DFT results

## HfS$_{2}$Se$_{4}$Zr$_{2}$ [P3m1, #156], -1.5% equibiaxial strain in (0001)
r2SCAN+rVV10 results
median optical transition energy E$_{med}$: 3.205 eV
energy relative to the unstrained structure: 5.582 meV/atom
direction-averaged in-plane stress σ$_{ip}$ (positive for tension): -2.409 GPa

## In2B4PSb5 [P3m1]
HSE results
calculated band-gap energy: 0.00 eV

## V2C [P-3m1]
WC results
remark: doubtful
Fermi-surface average of v$_{F}$: 2.088 10⁵ m/s

## C3H3BrN2O3 [P21/m], +1% biaxial strain in the (100) plane
HSE06+D3 results
atomic volume: 12.4 Å^3/atom

## Cu$_{4}$Ta$_{3}$ [I4/mmm, #139]
LDA results
E$_{form}$: 0.08 eV/atom

## DySiZn [P-6m2, #187]
r²SCAN results
net magnetization: 1.69 μ_B/atom

## Al$_{4}$NiPt$_{2}$Ru [Cmmm, #65], -2% equibiaxial strain in (010)
PET-OMat-S (machine-learned potential) results
atomic volume: 13.5 Å^3/atom

## InGeO3 [P-31m]
r²SCAN results
θ$_{D}$^el: 411.1 K